YCuS2 (space group Pnma) by phonons at Γ and the response to a field (r2SCAN) → static dielectric constant used in AMSET 14.4, effective phonon energy for polar optical scattering 36 meV
CuInSnS4 thiospinel (space group Imma) by phonons at Γ and the response to a field (r2SCAN) → static dielectric constant used in AMSET 14.1, effective phonon energy for polar optical scattering 32 meV
AgZnInTe3 (space group C222), temperature: 900, bands: hse06, carriers: electrons, doping: 19 by phonons at Γ and the response to a field (r2SCAN) → static dielectric constant used in AMSET 12.1, effective phonon energy for polar optical scattering 21 meV
Rb2Te3 (space group Pnma) by phonons at Γ and the response to a field (r2SCAN) → static dielectric constant used in AMSET 11.1, effective phonon energy for polar optical scattering 11 meV
Sr5Bi2O2 (space group P4/mmm) by phonons at Γ and the response to a field (r2SCAN+rVV10) → static dielectric constant used in AMSET 18.2, effective phonon energy for polar optical scattering 25 meV
ordered In0.75Ga0.25P (space group P-43m) by phonons at Γ and the response to a field (r2SCAN) → static dielectric constant used in AMSET 12.5, effective phonon energy for polar optical scattering 43 meV
Ta2S9 (space group P-1) by phonons at Γ and the response to a field (r2SCAN+rVV10) → static dielectric constant used in AMSET 7.4, effective phonon energy for polar optical scattering 22 meV
Ga4GeSb2Se (space group I-42m) by phonons at Γ and the response to a field (r2SCAN+rVV10) → static dielectric constant used in AMSET 17.2, effective phonon energy for polar optical scattering 25 meV
2H β-GaSe by phonons at Γ and the response to a field (r2SCAN+rVV10) → static dielectric constant used in AMSET 8.9, effective phonon energy for polar optical scattering 31 meV
wurtzite LaN (space group P63mc) by phonons at Γ and the response to a field (r2SCAN+rVV10) → static dielectric constant used in AMSET 17.3, effective phonon energy for polar optical scattering 65 meV
ordered Mg0.8Zn0.2Se (space group Cmc2_1), temperature: 900, bands: hse06, carriers: holes, doping: 19 by phonons at Γ and the response to a field (r2SCAN+rVV10) → static dielectric constant used in AMSET 7.1, effective phonon energy for polar optical scattering 39 meV
wurtz-stannite Ag2CdGeS4 by phonons at Γ and the response to a field (r2SCAN) → static dielectric constant used in AMSET 9.2, effective phonon energy for polar optical scattering 28 meV